Simulation summary

| Formula | System | Method | Remark | Minimum dE_f/dε over defect orientations for biaxial tensile strain in the (001) plane, q = -1, E$_F$ at the VBM [meV/%] | Largest (most positive) strain derivative of the formation energy among defect orientations, (001) biaxial tension, charge state -1, Fermi level at the valence band maximum [meV/%] | Strain derivative of the defect formation energy for uniaxial stress along [110] (tensile strain positive), charge state -1, E$_F$ at the VBM, minimum over defect orientations [meV/%] | Maximum strain derivative of the defect formation energy over orientations, uniaxial tension along [110], charge state -1, Fermi level at the VBM [meV/%] |
|---|---|---|---|---|---|---|---|
| rock-salt magnesium oxide | pair made of Ti replacing Mg and Ga replacing Mg, lowest-energy configuration for each charge state | DD-r²SCAN | the supercell may bias an open shell's anisotropy; not checked against measurements | -264 | -238 | -167 | -57 |